Computed values

Task: estimate the PET-OMat-S (machine-learned potential) result for Al3P2As (C222, no. 21) (+0.8% isotropic strain within the (001) plane).
Answer: V/N 22 A^3/atom